Relaxed structures from a DFT study of the gas-phase abstraction ScBr3 + SiCl3 → ScBr2 + SiBrCl3

They can include metastable forms and fragments. Learned potentials proposed many of the starting structures.

The reactants' complex (3 Br, 3 Cl, 1 Sc and 1 Si atoms, doublet), relaxed in ωB97X-D3(BJ):
8
pbc="F F F"
Sc 0.079 0.779 1.531
Br -2.215 0.465 2.212
Br 1.224 2.759 2.305
Br 1.403 -1.301 1.322
Cl -1.376 -1.953 -1.154
Si 0.345 -0.98 -1.592
Cl 0.556 -0.833 -3.615
Cl -0.016 1.065 -1.009
